1. cubic Y2O3 in Ia-3, V substituting for Y (site 1 of 2), 1 in 16: HSE (remark: doubtful: it includes the strain energy of another functional's geometry) substitution energy E_sub 3.1 eV
2. ZrSiC2 in #156, point defect In_Zr, 1 out of 9: DFT-LDA (remark: doubtful: it includes the strain energy of another functional's geometry) substitution energy E_sub 2.9 eV
3. RbK4CuO2Se in #123, point defect Ba_Rb, 1 out of 4: MACE-MPA-0 (machine-learned potential) substitution energy E_sub -1.0 eV
4. Zr5Sn3Si in P63/mcm, As substituting for Si, 1 in 4: HSE substitution energy E_sub -0.8 eV
5. Cr23C6 in #225, point defect Cl_C, 1 out of 6: HSE substitution energy E_sub 4.0 eV
6. CaRh2Si2 in #139, point defect Al_Si, 1 out of 10: PET-MAD-S 1.6 (machine-learned potential) substitution energy E_sub 0.4 eV
7. ordered Ba0.75Sr0.25 in #187, point defect Cs_Ba (next to 12 Ba), 1 out of 27: r²SCAN substitution energy E_sub 0.6 eV
8. Ca2Pt2In3Sn in #8, point defect Na_Ca (next to 8 In, 3 Pt and 2 Sn), 1 out of 8: r²SCAN+SOC (remark: doubtful: it includes the strain energy of another functional's geometry) substitution energy E_sub 1.2 eV
9. HP-clinoenstatite magnesium metasilicate, point defect Pb_Si, 1 out of 8: GGA-PBEsol substitution energy E_sub 7.3 eV
10. mercury(II) cyanamide in #14, point defect Ge_N (3-fold site), 1 out of 16: rVV10 substitution energy E_sub 0.6 eV
11. Ga2Al2NP3 in #6, point defect O_N (next to 2 Al and 2 Ga), 1 out of 4: GGA-PBEsol substitution energy E_sub -1.7 eV
12. A15 V3Sn in #223, point defect Ag_V, 1 out of 24: r²SCAN+SOC substitution energy E_sub 0.9 eV
13. Al2BP2As in P3m1, Sb substituting for P (next to 1 B), 1 in 18: vdW-DF-C09 (remark: doubtful: it includes the strain energy of another functional's geometry) substitution energy E_sub 2.1 eV
14. inverse Heusler Fe2CoGe, point defect Si_Ge, 1 out of 8: GGA-PBEsol substitution energy E_sub -0.9 eV
15. diplatinum silicide in #157, point defect Sb_Pt (11-fold site), 1 out of 18: mBEEF (remark: doubtful: it includes the strain energy of another functional's geometry) substitution energy E_sub 2.4 eV
16. HfZrTi2N4 in #123, point defect Mo_Ti, 1 out of 8: GGA-PBEsol (remark: doubtful) substitution energy E_sub 2.9 eV